RPBE on rescaled rev-vdW-DF2 geometries gives subsurface interstitial C under the Rh(111) surface (1.8 C atoms/nm², most stable site up to 2.15 Å deep) (remark: the same calculation in rev-vdW-DF2 missed its lab check on pure metals) a carbon absorption energy from CH₄ gas with release of 2 H₂ to the gas phase (positive = endothermic) of 1.95 eV and an energy with respect to surface-adsorbed C of 0.28 eV.
rev-vdW-DF2 gives subsurface fluorine occupying an interstitial position in Cu(111) (2.0 F atoms/nm², lowest-energy site within 2.15 Å below the surface) (remark: this method missed its lab check on pure metals) an absorption energy E_abs of F referenced to HF(g) − 1/2 H₂(g) (negative when exothermic) of 2.36 eV and an energy with respect to surface-adsorbed F of 2.65 eV.
BEEF-vdW on rescaled rev-vdW-DF2 geometries predicts that subsurface interstitial B under the Al/Sc-terminated Al3Sc(111) surface (1.1 B atoms/nm², most stable site up to 2.15 Å deep) (remark: the same calculation in rev-vdW-DF2 missed its lab check on pure metals; a host atom moved far off its site) has an energy change on absorbing one boron atom from BH₃ gas, leaving 3/2 H₂ in the gas phase (negative if energy is released) of -0.24 eV and an energy with respect to surface-adsorbed B of -0.04 eV.
BEEF-vdW on rescaled rev-vdW-DF2 geometries predicts that subsurface interstitial F under the Si-terminated tetragonal MoSi2(112) surface (1.2 F atoms/nm², most stable site up to 2.15 Å deep) (remark: the same calculation in rev-vdW-DF2 missed its lab check on pure metals; a host atom moved far off its site) has an absorption energy E_abs of F referenced to HF(g) − 1/2 H₂(g) (negative when exothermic) of 2.39 eV and an energy with respect to surface-adsorbed F of 4.15 eV.